r2SCAN+U+rVV10 predicts that cubic Bi1 O3 Ti1 [No. 227] has an energy of formation of -2.4 eV/atom.

r2SCAN+rVV10 gives a rhombohedral Ag1 Cu3 S8(6-2-45) slab [No. 148] a surface energy of 0.6 J/m2.

DFT (r2SCAN) gives CaCoCrVSe6 [C2/m] a calculated band gap of 0.0 eV.

DFT (r2SCAN) gives orthorhombic Ir3 O5 [No. 31] a density of 12.03 g/cm³, an energy above competing phases of 177 meV/atom, a cohesive energy of 5.16 eV/atom and a states at Fermi level of 0.44 per eV per atom.

DFT (r2SCAN) gives cubic Mn2 Mo1 Ti1 [No. 225] an energy of formation of 0.0 eV/atom.

r2SCAN with spin-orbit coupling in second variation gives orthorhombic ordered FeGa0.5Al0.5 [No. 47] an orbital moment of the most magnetic atom in r2SCAN of 0.055 μB.

DFT (r2SCAN) predicts that tetragonal Be1 Cu2 O4 [No. 141] has a volume of 10 Å³/atom.

hybrid DFT (HSE06) predicts that tetragonal O7 Si2 Sr3 [No. 139] has a calculated least direct gap of 6.21 eV.

r2SCAN+rVV10 gives monoclinic Mg1 Te3 Zr1 [No. 7] a net moment of 0.0 μB/atom.

SCAN gives tetragonal Mn1 Nb2 O3 [No. 123] a largest atomic moment of 3.16 μB, a magnetisation of 0.00 T, a size of the spin polarisation at Fermi level of 0.00 % and a lead of parallel spins over the best other order of -13 meV per magnetic atom.

When P4O10 (phase not stated) is measured, the formation enthalpy is -3008 kJ/mol (298 K). DFT (r2SCAN) gives monoclinic O5 P2 [No. 15] an energy of formation of -2.1 eV/atom.

DFT (r2SCAN) predicts that monoclinic Al3 Nb15 Sn2 [No. 10] has a net moment of 0.0 μB/atom.

DFT (r2SCAN) predicts that tetragonal Sn1 V6 Zn1 [No. 123] has a density of 6.89 g/cm³, an energy above competing phases of -6 meV/atom, a cohesive energy of 4.20 eV/atom and a states at Fermi level of 0.47 per eV per atom.

hybrid DFT (HSE06) predicts that orthorhombic Al2 B6 Cr4 Ni1 Tc2 [No. 65] has a calculated band gap of 0.0 eV.

DFT (r2SCAN) gives orthorhombic Ag1 Ga1 O5 Si1 [No. 51] a density of 4.60 g/cm³, an energy above competing phases of 126 meV/atom and a cohesive energy of 4.79 eV/atom.

hybrid DFT (HSE06) predicts that monoclinic Mg3(BO3)(CO3)(OH) [No. 8] has a calculated band gap of 6.7 eV.

DFT (r2SCAN) predicts that trigonal Cr2 Cu2 Mn1 Sr3 W1 [No. 164] has a volume of 26 Å³/atom.

DFT (r2SCAN) gives LaAlO3 [C2/m] a net moment of 0.0 μB/atom.

DFT (r2SCAN) gives Zn3WO6 [Pa-3] a density of 6.55 g/cm³, an energy above competing phases of 69 meV/atom and a cohesive energy of 4.81 eV/atom.

DFT (r2SCAN) predicts that a rhombohedral Fe1 Mn1 O3(11-20) slab [No. 146] has a surface energy of 1.2 J/m2.

DFT (r2SCAN) gives InZr3N5 [Pmma] a net moment of 0.0 μB/atom.

r2SCAN+U predicts that monoclinic Cd1 Cu1 O2 [No. 13] has an energy of formation of -1.0 eV/atom.

DFT (r2SCAN) predicts that a rhombohedral Be4 C1 Ca1 N2(10-14) slab [No. 166] has an ionization energy of 2.8 eV.

DFT (r2SCAN) gives tetragonal Ba2 Co1 Cu1 N2 [No. 136] a volume of 19 Å³/atom.